When Al3P2As (P3m1, no. 156) (under biaxial strain of -3.6% in the (0001) plane, other dimensions fixed) is calculated with PBEsol, the lowest zone-center optical phonon frequency (negative if imaginary) is 65.57 cm^-1 and the orientationally averaged electronic relative permittivity εr,∞ is 8.622. When ordered ZnSe0.5Te0.5 (R3m, no. 160) is calculated with PBEsol, the lowest zone-center optical phonon frequency (negative if imaginary) is 45.16 cm^-1. We ran PBEsol on L10 GaTi (ε_biax = -1.2% in the (001) plane) and found that its lowest zone-center optical phonon frequency (negative if imaginary) is 202.7 cm^-1. We ran SevenNet-0 (machine-learned potential) on ordered Si0.5Ge0.5 (R-3m, no. 166) and found that its lowest zone-center optical phonon frequency (negative if imaginary) is 93.69 cm^-1. When Nb2SnMgO8 (Amm2, no. 38) is calculated with SevenNet-l3i5 (machine-learned potential), the lowest zone-center optical phonon frequency (negative if imaginary) is -150.3 cm^-1. We ran LDA on MgBaGe (F-43m, no. 216) and found that its lowest zone-center optical phonon frequency (negative if imaginary) is 151.1 cm^-1. We ran EAM (force field) on CoAg2Al (P3m1) and found that its lowest zone-center optical phonon frequency (negative if imaginary) is 54.55 cm^-1. When Ni2Zr (Fd-3m, no. 227) is calculated with PET-OMat-S (machine-learned potential), the lowest zone-center optical phonon frequency (negative if imaginary) is 91.69 cm^-1. When CuAu-ordered Ga0.5Al0.5N is calculated with PET-OMat-S (machine-learned potential), the lowest zone-center optical phonon frequency (negative if imaginary) is 250.8 cm^-1. When mercuric sulfate (F-43m, no. 216) is calculated with PBE+D3(BJ), the lowest zone-center optical phonon frequency (negative if imaginary) is -154.4 cm^-1. We ran PBE on hcp potassium metal (P63/mmc, no. 194) and found that its lowest zone-center optical phonon frequency (negative if imaginary) is 29.72 cm^-1. When Pb3CGe2 (P3m1, no. 156) is calculated with PBE, the lowest zone-center optical phonon frequency (negative if imaginary) is 27.01 cm^-1. We ran PBEsol on TaWCo6 (P4/mmm) and found that its lowest zone-center optical phonon frequency (negative if imaginary) is 129.3 cm^-1. We ran GFN1-xTB (tight binding) on ZrGeSi4N8 (I-4, no. 82) and found that its lowest zone-center optical phonon frequency (negative if imaginary) is 82.41 cm^-1. When Pb2KPCl2 (P-6m2, no. 187) (at p = 6 GPa) is calculated with PET-MAD-S 1.6 (machine-learned potential), the lowest zone-center optical phonon frequency (negative if imaginary) is 51.83 cm^-1. When ZnCo (P-6m2, no. 187) (under biaxial strain of +2.25% in the (0001) plane, other dimensions fixed) is calculated with PBEsol, the lowest zone-center optical phonon frequency (negative if imaginary) is 131.1 cm^-1.